## pristine anatase TiO2(101), surface Ti atom (bonded to 5 O, and to O of the adsorbate; 0.7 Å below the adsorbate-free surface's top heavy atom) beside intact adsorbed H2O2, θ = 0.86 nm⁻²
r2SCAN ΔSCF on r2SCAN+rVV10 geometries results
remark: less sure for a transition metal in a compound
core-level Ti 2p3/2 binding-energy shift (relative to the substrate's own line): 0.02 eV
initial-state part of the Ti 2p3/2 shift (relative to the substrate's own line): -0.18 eV
final-state (screening) part of the Ti 2p3/2 shift (relative to the substrate's own line): 0.20 eV

## bare TiN(100), Ti atom (in Cl3Ti; bonded to 3 Cl, and to N and Ti of the surface) of the adsorbed product of the step TiCl4 → TiCl3* + Cl*, coverage 0.86 per nm²
r2SCAN ΔSCF on r2SCAN+rVV10 geometries results
remark: not checked against measurements; not fully relaxed in its magnetic state; the product may have lower forms; may include a change of magnetic state; less sure for a transition metal in a compound
core-level Ti 2p3/2 binding-energy shift (relative to Ti bonded to 4 Cl in gaseous TiCl4, after adding the adsorbate-free surface's work function): -8.55 eV
final-state (screening) part of the Ti 2p3/2 shift (relative to Ti bonded to 4 Cl in gaseous TiCl4, after adding the adsorbate-free surface's work function): -4.74 eV

## bare C54-phase TiSi2(001), surface Ti atom (bonded to H and 8 Si, and to Se of the adsorbate; level with the adsorbate-free surface's top heavy atom) beside reacted H2Se (split into HSe (on Si and Ti) and H (on Si and Ti)), θ = 0.64 nm⁻²
RPBE ΔSCF on r2SCAN+rVV10 geometries results
remark: its lab check passed, but had no case like this; the thin slab distorts; the surface is metastable, as it has a lower form; other products may be lower
core-level Ti 2p3/2 binding-energy shift (relative to the substrate's own line): 0.57 eV